formula, space group, case, method, remark, ΔQ in the one-dimensional configuration coordinate diagram (0/-1) [amu^½ Å], maximum atomic displacement between charge states 0 and -1 [Å]
monoclinic HfO2, P21/c, "Mg on Hf's site next to interstitial H, net spin 1 μB at charge 0 and 0 μB at charge -1", DFT (r2SCAN), one charge is never the lowest (negative U), 2.98, 0.23